First-principles data

compound & system & theory & nuclear quadrupole coupling constant (NQCC) of gallium-69 [MHz] & EFG asymmetry parameter η & ∫(ρ↑ − ρ↓) dV over the atom's Voronoi cell [electrons] & N$_p$↑ − N$_p$↓ in the atom's PAW sphere [electrons] & d-projected spin magnetization within the atom's PAW sphere [electrons] \\
\hline
gallium mononitride & titanium in an interstitial position, charge +2, spin 1, about C3v symmetry, nucleus: Ga with 4 N at 1.93 to 2.00 Å, 3.94 Å from the atom with the most spin, mean of 3 alike & HSE & 15.5 & 0.13 & 0.001 & -0.001 & 0.001 \\